[r2SCAN+rVV10] antipolar Pbca-ZrO2 with 12.5% of the host cations replaced by praseodymium and 3.12% of the oxygen sites left vacant to compensate, relaxed lattice parameters and positions (zero stress), one Zr28Pr4O62 SQS, no configurational averaging: effective coordination number of Pr = 7.1, mean bond length of Pr = 2.397 Å, effective coordination number of Zr = 6.5, mean bond length of Zr = 2.144 Å, effective coordination number of O = 3.3, mean bond length of O = 2.158 Å